Computed values

According to transition-state theory on optB88-vdW//r2SCAN+rVV10, the reaction [C4H9O3P]H* + Ru(EtCp)(dmpd) → [C4H9O3P]Ru(EtCp)* + Hdmpd (Ru(EtCp)(dmpd) = (2,4-dimethylpentadienyl)(ethylcyclopentadienyl)ruthenium) at a full inhibitor layer of butylphosphonic acid (bound by BuPO3H2 → PC4H10O3* + ½ H2; 5.6 per nm²) on bare TiN(100) (1.78 nm² cell, gas at 10 Pa) (remark: not checked against measurements; from a constrained structure, not a true saddle; with estimated vibrations) has a log10 of the reaction probability per collision (250 °C) of -84.3.